Compound & System & Functional & O-H bond length in the transition state (breaking bond) [Å] & Imaginary frequency of the transition state (magnitude, rigid slab) [1/cm] & net QTAIM charge on the adsorbate in the transition state [e] & ZPE difference between transition state and initial state [eV] \\
\hline
H₂O(ads) → OH(ads) + H(ads) on Ru(0001) at a Cl precoverage of 6.9 nm⁻² & supercell area of 1.02 nm² & rev-vdW-DF2 & 1.50 & 1039 & -0.34 & -0.22 \\
CH₃CH₂OH(ads) → CH₃CH₂O(ads) + H(ads) on Ir(111) at a PF₃ precoverage of 2.9 nm⁻² & supercell area of 1.03 nm² & rev-vdW-DF2 & 1.45 & 901 & -0.17 & -0.22 \\